DFT results

We ran r2SCAN+rVV10 on Hg2AlBr2Cl3 (P21) and found that its average volume per atom is 29.0 Å³/atom.
When NaLiZn2Ga2Si6S6 (C2/m) is calculated with r2SCAN+rVV10, the E_form is -0.69 eV/atom.
We ran r²SCAN on orthorhombic ordered Ba0.5Sr1.5MnTiO6 (Pmmm) and found that its magnetization M is 0.00 μ_B/atom.
When tetragonal HgMnTe2 (P-4m2) is calculated with r2SCAN+rVV10, the magnetization M is 0.00 μ_B/atom.
When cubic FeRu2Ta (Fm-3m) is calculated with r²SCAN, the computed bandgap is 0.00 eV.
We ran HSE on orthorhombic AgCsHP (Pnma) and found that its computed minimum direct band gap is 2.82 eV.
We ran r2SCAN+rVV10 on the (010) orthorhombic GdS24Sc23Te12 surface (Pmm2) and found that its surface energy is 0.55 J/m2.
We ran r²SCAN on hexagonal BaF2 (P-62m) and found that its modulus of elasticity in shear is 27 GPa and its E is 73 GPa. In experiments on BaF2 (Fm-3m), the shear modulus is 25.2 GPa and the Young's modulus is 65.6 GPa.
When Li2HfGe2 (I4/mmm) is calculated with GGA-PBEsol, the magnetization M is 0.00 μ_B/atom.
When Ba3Ca2Si2N6 (C2/c) is calculated with r²SCAN, the E_form is -1.23 eV/atom.
When cubic Cu6LiO8 (Fm-3m) is calculated with r²SCAN, the average volume per atom is 11.9 Å³/atom.
When monoclinic Cu5F2Li2Na3O6 (P21/m) is calculated with r²SCAN, the incompressibility is 51 GPa.